DFT-PBEsol run on tetragonal polymorph of HfO2 (P42/nmc) with 3.12% of its cation sites taken by Al and 3.12% by V, σ = 0, single SQS configuration, Hf30AlVO64 (remark: not checked against measurements; the tetragonal cell is distorted, and is tetragonal only on average) finished: mean optical permittivity = 5.20
PBEsol + non-self-consistent spin-orbit coupling on rescaled r²SCAN geometries run on rhodium aluminide (space group Pm-3m) (remark: not checked against measurements) finished: bulk ballistic conductance per area at 300 K (along [100]) = 0.478 ×10¹⁵ S/m²
r²SCAN+rVV10 run on free-standing (111) slab of polar orthorhombic (Pca21) HfO2 with 5 cation layers, bulk P along [001], NH3 surface density of 3 per 45 Å² on each of the two faces (remark: not checked against measurements) finished: polar displacement in the film's middle as a share of the bulk's (along the bulk's direction) = 80 %, polar displacement of the cations relative to the anions in the film's middle (in-plane magnitude) = 0.232 Å, polar displacement of the cations relative to the anions in the film's middle (toward the positive face) = 0.074 Å
harmonic transition-state theory on rev-vdW-DF2 run on dissociation of adsorbed AlHI into adsorbed AlH and I on the Al/Ni-terminated NiAl(110) surface (remark: this method missed its lab check on barriers) finished: log10 of the forward rate constant in s⁻¹ (200 °C) = 10.4, log10 of the forward rate constant in s⁻¹ (300 °C) = 10.7, log10 of the forward rate constant in s⁻¹ (400 °C) = 11.0, log10 of the backward rate constant in s⁻¹ (300 °C, per site at unit coverages) = 10.6
ωB97X-D3(BJ) run on gaseous SiHFI, name: fluoroiodosilyl radical finished: Hirshfeld spin population on the F atom = 0.06, Hirshfeld spin population on the I atom = 0.15
r²SCAN+rVV10 run on one O2 molecule on free-standing graphene with a six-atom hole (one ring) whose 6 rim atoms are replaced by O (remark: r2SCAN+rVV10 missed its lab check on the few such cases measured; only a gas that has settled in a well meets a barrier) finished: energy relative to the free gas (at the transition state for passing through) = -0.063 eV
r²SCAN with HSE06 band edges run on B4 zinc(II) oxide, carbon interstitial defect (remark: a lower state may be missing; the host's gap may be too narrow) finished: transition level above valence band (+2/+1) = 1.48 eV, transition level below conduction band (+2/+1) = 1.07 eV
PBEsol + transition-state theory with r²SCAN vibrations run on scandium monosilicide (space group Cmcm), Si-rich by 0.2 at.% (remark: the same calculation in r2SCAN missed its lab check on diffusion in compounds; a lower path may exist) finished: Arrhenius activation energy at 300 °C of the net-transport (not tracer) diffusivity of whole formula units (along a) = 3.26 eV, log10 of the net-transport (not tracer) diffusivity of whole formula units in cm²/s at 100 °C (along a) = -45.7, log10 of the net-transport (not tracer) diffusivity of whole formula units in cm²/s at 300 °C (along a) = -30.3, log10 of the net-transport (not tracer) diffusivity of whole formula units in cm²/s at 400 °C (along a) = -26.1
r²SCAN+rVV10 run on a 5-atom Au cluster on α-cristobalite SiO2(101) with 4.9 F per nm², lowest flat-lying form (remark: the flat form isn't level) finished: shortest Au-Au distance within the cluster = 2.57 Å, shortest distance to a surface F atom = 2.81 Å, net Bader charge on the cluster = 0.08 e, net Hirshfeld spin moment on the cluster = 1.0 μB, adhesion energy against the free cluster frozen in this shape (positive if bound) = 0.80 eV
r²SCAN with semicore states run on non-crystalline In–Ga–Zn oxide with [In]:[Ga]:[Zn] = 1:1:4, O atom (bonded to 1 In, 1 Ga and 1 Zn at 1.83 to 2.11 Å), pristine structure from quench run 3 (remark: such values missed their lab check; a learned potential made the glass) finished: quadrupole coupling C_Q of ¹⁷O = 4.70 MHz
HSE06-D3(BJ) on r²SCAN+rVV10 geometries run on 5-layer stack of BN in Ab Ca Bc Ca Ab stacking, stacking listed bottom to top, anions in uppercase (remark: not checked against measurements) finished: electrostatic potential step (vacuum above minus below) = 0.0 mV, out-of-plane 2D polarization (positive upward) = 0.000 pC/m
r²SCAN with semicore states run on amorphous In-Ga-Zn oxide (In:Ga:Zn = 1:1:2), Zn atom (bonded to 4 O at 1.87 to 2.12 Å), defect-free, quenched sample 6 (remark: such values missed their lab check; a learned potential made the glass) finished: quadrupole coupling C_Q of ⁶⁷Zn = 26.9 MHz
DFT-r2SCAN run on amorphous InGaZnO4 with a low mass density of 5.53 g cm⁻³, O atom (bonded to 1 In, 1 Ga and 1 Zn; 2.82 Å from the defect) at an O vacancy holding two H (charge 0; as two H on metals; the missing O was bonded to 1 In, 1 Ga and 1 Zn; nearest metals Zn at 2.6 Å, In at 2.6 Å, Ga at 2.7 Å, Zn at 2.9 Å and Zn at 3.2 Å) (remark: such values missed their lab check; a learned potential made the glass) finished: quadrupole coupling C_Q of ¹⁷O = 4.84 MHz, field-gradient asymmetry η = 0.43
LC-ωPBE-D3(BJ)/SMD//B3LYP-D4 run on cleavage of the B–O bond in the borosilicate glass model cluster B(OH)2-OSi(OH)3 by aqueous H2SO4, reactants plus 3 explicit H2O, preformed etchant complex conc. 1 M, associative mechanism (remark: this method missed its lab check) finished: Gibbs energy of the product complex relative to the separated reactants (25 °C) = 41.4 kJ/mol
DFT-HSE06 run on oxygen vacancy (V_O) close to the interface between amorphous ZrO2 and amorphous SiO2, in a-ZrO2 5.6 Å from interface 1, at a site bound to 3 Zr, Fermi energy at the a-ZrO2 valence-band edge, against the isolated O2 molecule (remark: one site in one model; a lower structure may be missing; not checked against measurements) finished: formation energy (charge +2) = -2.38 eV
LAK run on Mg2Cu (space group Fddd), axes labelled so that c > b > a (remark: not checked against measurements) finished: ballistic conductance per area (across the (111) plane) = 0.552 ×10¹⁵ S/m², ballistic conductance per area (mean over all planes) = 0.522 ×10¹⁵ S/m²